First-principles data

Calculations on Sr2Ca6Ru (space group Fm-3m) with DFT (r2SCAN) yield a mean imaginary dielectric constant ε₂ due to interband transitions at wavelengths of 800 to 2500 nm of 22.

With DFT (r2SCAN), we obtain for AlGe (space group Imm2) an ε_2^inter(0.5 eV) of 2.3, an ε_2^inter(0.75 eV) of 2.9, an ε_2^inter(1 eV) of 4.3, an ε_2^inter(1.25 eV) of 3.3, an ε_2^inter(1.5 eV) of 4.8 and an ε_2^inter(2 eV) of 6.3.

Calculations on the 193Ir Mössbauer spectrum of Ti2IrZn (space group P4/mmm) with DFT (r2SCAN) yield a chemical isomer shift of Ir relative to iridium metal of 1.90 mm/s.

With DFT (r2SCAN), we obtain for Zn2In2Ga3 (space group C2/m) a C44 of 13.6 GPa, a C55 of 17.2 GPa, a C66 of 10.7 GPa, a C15 of 1.1 GPa, a C25 of 0.3 GPa and a C35 of 6.3 GPa.

Calculations on ordered Ge0.0625Si0.9375 (space group P-1) with DFT (r2SCAN) yield an atomic volume of 20 Å³ per atom.

Calculations on Mn3As2 (space group Cmc21) with DFT (r2SCAN) yield a logarithmic volume derivative of the magnetic moment of 0.54 and a modulus of hydrostatic compression of 60.5 GPa.

Calculations on SrIrPtGa2 (space group P4/nmm) with DFT (r2SCAN) yield an average partial charge on strontium by Bader partitioning of 1.43 e, an average partial charge on iridium by Bader partitioning of -1.01 e, an average partial charge on platinum by Bader partitioning of -1.41 e and an average partial charge on gallium by Bader partitioning of 0.50 e.

Calculations on Li5YS4 (space group Immm) with DFT (r2SCAN) yield an effective mass of electrons along the crystallographic a axis of 0.32 m0 and an electron effective mass along b of 0.47 m0.

Calculations on Ta4GeB3 (space group P63/mmc) with DFT (r2SCAN) yield a 5d-projected electron count per Ta site in the occupied bands of 3.9, a Ta 5d-band center vs. E_F (occupied states) of -3.35 eV, a 4s-projected electron count per Ge site in the occupied bands of 1.4, a Ge 4s-band center vs. E_F (occupied states) of -9.12 eV, a 4p-projected electron count per Ge site in the occupied bands of 2.8 and a Ge 4p-band center vs. E_F (occupied states) of -3.44 eV.

Calculations on Ba3Pt2Au3 (space group Cmcm) with DFT (r2SCAN) yield a resistivity–mean free path product along the worst axis of 107 ×10⁻¹⁶ Ω m².

Calculations on the Mössbauer hyperfine parameters of 193Ir in RhIrZnGe (space group F-43m) with DFT (r2SCAN) yield a chemical isomer shift of Ir relative to iridium metal of -1.18 mm/s and an Ir quadrupole splitting of 0.00 mm/s.

Calculations on Y5Cu2Te2 (space group Cmce) with r2SCAN+rVV10 yield a total m_s (with SOC) of 0.87 μB per formula unit.

Calculations on Y3Ni2Ru (space group P4/mmm) with DFT (r2SCAN) yield a N_4d(E_F) of Y in states/(eV·Y atom) of 0.41, a N_3d(E_F) of Ni in states/(eV·Ni atom) of 0.44 and a N_4d(E_F) of Ru in states/(eV·Ru atom) of 0.35.

Calculations on RhPdZnIn (space group F-43m) with DFT (r2SCAN) yield a bare intraband plasma frequency ħω_p of 5.91 eV, a lowest volume plasmon energy E_p of 12.39 eV, a plasmonic figure of merit −ε′/ε″ at 633 nm of 0.28, an absorptance averaged over the solar spectrum in the opaque limit of 40 %, a daylight transmission at 10 nm thickness of 37 % and a mean imaginary dielectric constant ε₂ due to interband transitions at wavelengths of 800 to 2500 nm of 18.

Calculations on Cu2ZnSnSe3S (space group Cm) with DFT (r2SCAN) yield a ratio of absorption cross-section to particle volume for a small sphere suspended in water at wavelengths of 400 to 700 nm of 7.5 μm²/μm³ and a ratio of absorption cross-section to particle volume for a small sphere suspended in water at wavelengths of 700 to 1350 nm of 4.1 μm²/μm³.

Calculations on Sc3GeN (space group Cmcm) with DFT (r2SCAN) yield a reflectivity at 450 nm of 42 %, a reflectivity at 550 nm of 38 %, a reflectivity at 633 nm of 41 % and a reflectivity at 650 nm of 40 %.